{"formula": "HfWSiGe", "sg": "P21/m, monoclinic", "xc": "r2SCAN meta-GGA", "mean bond length between the W site and its 7 nearest neighbours [Å]": 2.630}